Computed values

1. EuMn2O8 (space group P-3m1): r2SCAN+rVV10 mean Bader basin volume (Eu) 16.6 Å³, mean Bader basin volume (Mn) 6.9 Å³, mean Bader basin volume (O) 15.5 Å³
2. CaPt2Y (space group P4/mmm): DFT-r2SCAN mean Bader basin volume (Ca) 13.1 Å³, mean Bader basin volume (Y) 13.9 Å³, mean Bader basin volume (Pt) 28.8 Å³
3. AlSc5Sn3 (space group P6_3/mcm): DFT-r2SCAN states at Fermi level with spin-orbit coupling 0.85 per eV per atom
4. Ca3NiSi2 (space group Pnma): DFT-r2SCAN calculated band gap 0.0 eV